First-principles data

We ran r2SCAN+D3(BJ) on a neutral zirconium-on-niobium antisite in hexagonal Zr2TiNbN4 in P-6m2 (72-site supercell) and found that its average DOS within approximately ±0.4 eV of the Fermi level is 0.353 states/eV per atom.
We ran r2SCAN on a neutral Zn vacancy (7-fold site) in Sr4MgZn3 in Pmm2 (32-atom cell) and found that its average DOS within approximately ±0.4 eV of the Fermi level is 0.850 states/eV per atom.
When Ti2NiAl3 in P63/mmc is calculated with HSE06, the average DOS within approximately ±0.4 eV of the Fermi level is 0.326 states/eV per atom, the spin polarisation near the Fermi level is -20.34 % and the highest spin magnetic moment among all atomic sites is 1.158 Bohr magnetons.
When Co3RuNi2Ga6 in I4mm is calculated with TM, the average DOS within approximately ±0.4 eV of the Fermi level is 0.414 states/eV per atom, the spin polarisation near the Fermi level is 12.31 % and the highest spin magnetic moment among all atomic sites is 0.518 Bohr magnetons.
We ran r2SCAN+D3(BJ) on orthorhombic In5N2PAs2 in Imm2 and found that its average DOS within approximately ±0.4 eV of the Fermi level is 0.031 states/eV per atom.
When substitutional gold on the copper site in tetragonal LaCu2Sb2Se2O4 in I4/mmm (on 1 of 8 sublattice sites) is calculated with rVV10, the average DOS within approximately ±0.4 eV of the Fermi level is 0.297 states/eV per atom.
We ran AM05 on cubic Mg2Pt6B in Fm-3m and found that its average DOS within approximately ±0.4 eV of the Fermi level is 0.491 states/eV per atom.
We ran r2SCAN on a neutral silicon vacancy defect (next to 3 Ni, 6 Si and 1 Ti) in rhombohedral Ti2CoNi2Si10 in R-3m (45-site supercell) and found that its average DOS within approximately ±0.4 eV of the Fermi level is 0.328 states/eV per atom.